Simulation summary

When TiSi2O5 [P1] is calculated with r²SCAN, the ΔHf is -2.9 eV/atom.